{"formula": "rhombohedral Li3Al2Nb3O12", "sg": "R3, #146", "case": "gap: HSE06, wavelength: 589, thickness: 500", "xc": "r2SCAN with independent particles and HSE06's gap, at long wavelengths", "long-wave refractive index by independent particles": 2.11, "long-wave birefringence by independent particles": 0.006}
{"formula": "tetragonal BaTl2Se", "sg": "P4/mmm, #123", "xc": "r2SCAN+rVV10", "formation energy [eV/atom]": -1.10}
{"formula": "BaTe2O5", "sg": "P2/c", "xc": "r2SCAN", "formation energy [eV/atom]": -1.68}
{"formula": "Cs2KGaF6", "sg": "Fm-3m", "xc": "r2SCAN", "static dielectric constant": 6.7}
{"formula": "orthorhombic Ca3IrC4", "sg": "Immm, #71", "xc": "r2SCAN", "density [g/cm³]": 5.17, "energy above competing phases [meV/atom]": 182, "cohesive energy [eV/atom]": 5.62, "states at Fermi level [per eV per atom]": 0.53}
{"formula": "trigonal Y2ZrO2I4", "sg": "P3m1, #156", "xc": "optB86b-vdW", "theoretical band gap [eV]": 0.00}
{"formula": "monoclinic KNa2BP2", "sg": "C2/m, #12", "xc": "DD-RSH-CAM", "theoretical band gap [eV]": 3.20}
{"formula": "antiperovskite Mn3InN", "xc": "r2SCAN", "formation energy [eV/atom]": -0.34}
{"formula": "ThRuSi2", "sg": "Cmcm", "xc": "PBEsol", "formation energy [eV/atom]": -0.81}
{"formula": "hexagonal YbCuSi", "sg": "P63/mmc, #194", "xc": "r2SCAN", "formation energy [eV/atom]": -0.57}
{"formula": "monoclinic BeBrCl", "sg": "C2/m, #12", "xc": "r2SCAN+rVV10", "formation energy [eV/atom]": -1.41}
{"formula": "Cr3Si-type Mo3Al", "experiment": "density = 8.619 g/cm³ (X-ray)", "xc": "r2SCAN", "density [g/cm³]": 8.60, "energy above competing phases [meV/atom]": -129, "states at Fermi level [per eV per atom]": 0.43}
{"formula": "orthorhombic Na2Te4O11", "sg": "Imm2, #44", "xc": "r2SCAN", "density [g/cm³]": 4.45, "energy above competing phases [meV/atom]": 78, "cohesive energy [eV/atom]": 3.69}
{"formula": "LuScPd2", "sg": "Fm-3m", "xc": "PBEsol", "formation energy [eV/atom]": -0.89}
{"formula": "tetragonal Zr3Os", "sg": "P4/mmm, #123", "xc": "r2SCAN", "density [g/cm³]": 9.52, "energy above competing phases [meV/atom]": 41, "cohesive energy [eV/atom]": 6.57, "states at Fermi level [per eV per atom]": 0.83}
{"formula": "monoclinic Li2BeSiTe4", "sg": "Pc, #7", "xc": "r2SCAN", "net magnetic moment [μB/atom]": 0.00}